| formula | symmetry | theory | result |
|---|---|---|---|
| Li4NiWO6 | C2 | r²SCAN+U | ΔE_f -2.16 eV/atom |
| SnCo2La2 | C2/c | DFT-r2SCAN | log-log slope of magnetic moment versus volume 1.76; bulk modulus B 58.1 GPa |
| PuNa2S3 | C2/m | DFT-r2SCAN | conduction-band effective mass 11.00 m₀ |
| HgIn2S4 (mercury indium sulfide) | Fd-3m | DFT-r2SCAN | elastic constant C11 86.7 GPa; elastic constant C12 65.0 GPa; elastic constant C44 37.6 GPa |